r2SCAN+U gives magnesium metagermanate ilmenite an enthalpy of formation of -2.43 eV/atom. When MgGeO3 (phase not stated) is measured, the formation enthalpy is -1208.3 kJ/mol (298 K).
r²SCAN gives Ti3ZnO (Pm-3m) an enthalpy of formation of -1.24 eV/atom.
HSE predicts that LaSb3Se6 (No. 11) has an enthalpy of formation of -0.72 eV/atom.
r2SCAN+rVV10 predicts that MoNi3 (No. 59) has an enthalpy of formation of -0.06 eV/atom.
r2SCAN+rVV10 predicts that MnPSe3 (manganese selenophosphate) (No. 148) has an enthalpy of formation of -0.51 eV/atom.
r²SCAN predicts that Co3Ru4 (No. 166) has an enthalpy of formation of 0.19 eV/atom.
r²SCAN gives NiFeV4O12 (C2) an enthalpy of formation of -2.27 eV/atom.
r2SCAN+rVV10 predicts that Mn2GaC MAX phase (P63/mmc) has an enthalpy of formation of -0.20 eV/atom.
r²SCAN gives FeSbS (No. 14) an enthalpy of formation of -0.25 eV/atom.
r2SCAN+rVV10 gives PrIrI (No. 164) an enthalpy of formation of -1.19 eV/atom.
r²SCAN gives ScNi12Sn3 (No. 123) an enthalpy of formation of -0.18 eV/atom.
r²SCAN gives FeB-type LaCu an enthalpy of formation of -0.17 eV/atom.
HSEsol gives tiemannite (mercuric selenide) an enthalpy of formation of -0.32 eV/atom. When it is measured, the formation enthalpy is -43.3 kJ/mol, or -0.224 eV/atom.
r2SCAN+rVV10 gives WAlGe (No. 153) an enthalpy of formation of -0.09 eV/atom.
r²SCAN predicts that A15 Nb3Ga has an enthalpy of formation of -0.24 eV/atom.
r²SCAN predicts that Al8Sn (No. 139) has an enthalpy of formation of 0.11 eV/atom.
r2SCAN+rVV10 gives CdAl4Sb4S (R3m) an enthalpy of formation of -0.36 eV/atom.
r2SCAN+rVV10 gives GeSbTe3 (No. 160) an enthalpy of formation of -0.06 eV/atom.
r2SCAN+rVV10 predicts that HfTi2N2 (No. 71) has an enthalpy of formation of -1.74 eV/atom.
r2SCAN+rVV10 gives BiInS3 (No. 11) an enthalpy of formation of -0.59 eV/atom.
r2SCAN+U gives ZnV3O7 (No. 62) an enthalpy of formation of -2.29 eV/atom.
r²SCAN predicts that BaY2Se4 (No. 62) has an enthalpy of formation of -2.31 eV/atom.
r2SCAN+rVV10 gives ZrF4 (I4/mmm) an enthalpy of formation of -3.96 eV/atom. In the lab, ZrF4 (monoclinic, C2/c) shows a formation enthalpy of -1911.3 kJ/mol (298 K).
GGA-PBEsol predicts that Sr2La2O5 (Cmcm) has an enthalpy of formation of -3.12 eV/atom.